Crystal & Symmetry & Theory & Remark & top zone-centre optical mode [cm⁻¹] \\
\hline
rubidium zinc indium chloride RbZnInCl$_{6}$ & P312 & PBEsol+D3 & without LO-TO splitting & 281 \\
Zr3Se2 & I4/mmm & GFN1-xTB (tight binding) & doubtful: it relaxed to a cell whose proportions differ from the given one's by over 8%; without LO-TO splitting & 145 \\
ZnScAlSeTe$_{3}$ & P1 & MACE-MPA-0 (machine-learned potential) & without LO-TO splitting & 298 \\
potassium sodium gold arsenide K$_{3}$NaAu$_{2}$As$_{2}$ & Pm & PET-OMAD-S (machine-learned potential) & without LO-TO splitting & 216 \\